Computed values

Task: estimate the BEEF-vdW on rescaled rev-vdW-DF2 geometries result for O at a subsurface interstitial site of the Co/Si-terminated CoSi(100) surface (1.3 O atoms/nm², most stable site 2.15 to 4.3 Å deep) (remark: the same calculation in rev-vdW-DF2 missed its lab check on pure metals; the clean slab may be magnetic).
Answer: ΔE_abs of O vs. gas-phase H2O − H2 (negative = exothermic) 3.22 eV

Task: estimate the r2SCAN+rVV10 on rescaled rev-vdW-DF2 geometries result for N absorbed interstitially just under the (111) surface of Rh (1.8 N atoms/nm², most stable site up to 2.15 Å deep) (remark: the same calculation in rev-vdW-DF2 missed its lab check on pure metals; the slab may have a lower magnetic state).
Answer: incorporation energy of N with μ_N = E(NH3) − 3/2 E(H2) (gas-phase molecules, negative when exothermic) 1.79 eV and energy referenced to nitrogen adsorbed on the surface 1.38 eV

Q: What does RPBE on rescaled rev-vdW-DF2 geometries give for atomic sulfur incorporated interstitially just below the Al-terminated (100) facet of RuAl (1.4 S atoms/nm², most stable site 2.15 to 4.3 Å deep) (remark: the same calculation in rev-vdW-DF2 missed its lab check on pure metals)?
A: The ΔE_abs of S vs. gas-phase H2S − H2 (negative = exothermic) is 3.10 eV and the energy referenced to sulfur adsorbed on the surface is 4.53 eV.

Task: estimate the BEEF-vdW on rescaled rev-vdW-DF2 geometries result for interstitial C in the subsurface of Si-terminated tetragonal WSi2(112) (1.2 C atoms/nm², most stable site 2.15 to 4.3 Å deep) (remark: the same calculation in rev-vdW-DF2 missed its lab check on pure metals; a host atom moved far off its site).
Answer: energy change on absorbing C from CH4(g) and releasing 2 H2(g) (negative if energetically favourable) 4.33 eV and energy referenced to carbon adsorbed on the surface 2.16 eV

Task: estimate the r2SCAN+rVV10 on rescaled rev-vdW-DF2 geometries result for subsurface interstitial N under the Si-terminated hexagonal MoSi2(10-11) surface (1.4 N atoms/nm², most stable site up to 2.15 Å deep) (remark: the same calculation in rev-vdW-DF2 missed its lab check on pure metals).
Answer: incorporation energy of N with μ_N = E(NH3) − 3/2 E(H2) (gas-phase molecules, negative when exothermic) 1.61 eV and energy referenced to nitrogen adsorbed on the surface 1.16 eV

Task: estimate the BEEF-vdW on rescaled rev-vdW-DF2 geometries result for O at a subsurface interstitial site of the Ni/Si-terminated NiSi(111) surface (axes b < a < c, 1.3 O atoms/nm², most stable site 2.15 to 4.3 Å deep) (remark: the same calculation in rev-vdW-DF2 missed its lab check on pure metals).
Answer: ΔE_abs of O vs. gas-phase H2O − H2 (negative = exothermic) 2.01 eV and energy referenced to oxygen adsorbed on the surface 3.27 eV

Task: estimate the rev-vdW-DF2 result for F at a subsurface interstitial site of the Al/Sc-terminated Al3Sc(111) surface (1.1 F atoms/nm², most stable site 2.15 to 4.3 Å deep) (remark: this method missed its lab check on pure metals).
Answer: solution energy E_sol of F relative to HF(g) − ½ H2(g) (E_sol < 0 exothermic) 0.33 eV and energy referenced to fluorine adsorbed on the surface 2.13 eV

Task: estimate the r2SCAN+rVV10 on rescaled rev-vdW-DF2 geometries result for atomic hydrogen incorporated interstitially just below the Si-terminated (111) facet of NiSi2 (2.0 H atoms/nm², most stable site up to 2.58 Å deep) (remark: the same calculation in rev-vdW-DF2 missed its lab check on pure metals).
Answer: E_abs(H) vs. ½ H2(g) (exothermic if < 0) 1.29 eV and energy referenced to hydrogen adsorbed on the surface 1.72 eV